{"formula": "beryllium telluride", "sg": "No. 216", "case": "under (111)[-1-12] shear, all other stress components relaxed", "xc": "r2SCAN", "separation of the beryllium–tellurium neighbours most extended by the load when sheared to 17.5% strain [Å]": 2.506, "separation of the beryllium–tellurium neighbours most extended by the load when sheared to 21% strain [Å]": 2.535, "separation of the beryllium–tellurium neighbours most extended by the load when sheared to 24.5% strain [Å]": 2.578, "separation of the beryllium–tellurium neighbours most extended by the load when sheared to 28% strain [Å]": 2.647, "separation of the beryllium–tellurium neighbours most extended by the load when sheared to 29.8% strain [Å]": 2.706, "separation of the beryllium–tellurium neighbours most extended by the load when sheared to 30.6% strain [Å]": 2.739}